First-principles data

ZrPd₂P₂ (P-3m1, trigonal) by r²SCAN -> net magnetization 0.0 μ_B/atom
Bi₃SbO₇ (P-1, triclinic) by HSE06+D3 -> net magnetization 0.0 μ_B/atom
Sr2RuNbO6 (P21/c) by r²SCAN -> net magnetization 0.1 μ_B/atom
Co₇Si₁₆Sb (Fm-3m, cubic) by r²SCAN -> net magnetization 0.0 μ_B/atom
η-AuSn₄ (Ccce, orthorhombic) by r²SCAN -> net magnetization 0.0 μ_B/atom
FePd₆ (C2/m, monoclinic) by r²SCAN -> net magnetization 0.8 μ_B/atom
ZrVGe (I4/mmm, tetragonal) by r²SCAN -> net magnetization 0.0 μ_B/atom
La₉Ni₅O₁₉ (Fmm2, orthorhombic) by r²SCAN (remark: the magnetic order is undecided) -> net magnetization 0.0 μ_B/atom
KInTe₂ (I4/mcm, tetragonal) by HSE06+D3 -> net magnetization 0.0 μ_B/atom
FeCo₂Sn₄ (C2/m, monoclinic) by r2SCANh (remark: the magnetic order is undecided) -> net magnetization 0.9 μ_B/atom
HfTi₂Ge (Cmcm, orthorhombic) by r²SCAN -> net magnetization 0.0 μ_B/atom
double perovskite Ca₂AlTaO₆ by HSE06 -> net magnetization 0.0 μ_B/atom
Ta₄Nb₂C₅ (C2/m, monoclinic) by r²SCAN -> net magnetization 0.0 μ_B/atom
CaNi₃ZnAl (P-6m2, hexagonal) by LDA -> net magnetization 0.0 μ_B/atom
InSiS₃ (P-31m, trigonal) by optB86b-vdW -> net magnetization 0.0 μ_B/atom
YPtZn (Pnma, orthorhombic) by r²SCAN -> net magnetization 0.0 μ_B/atom